According to PBEsol, FeCo2Sb (I4/mmm, No. 139) (-1.5% biaxial strain in the (001) plane) has a near-Fermi-level density of states (DOS, window half-width ≈ 0.2 eV) of 1.118 states/eV per atom, an average band velocity magnitude at EF of 2.374 10⁵ m/s, a spin polarization near EF of -43.10 %, a maximum spin magnetic moment on a single atom of 2.635 Bohr magnetons, an E(ε) − E(0) of 3.087 meV/atom and an avg. in-plane stress (+ = tension) of -1.849 GPa.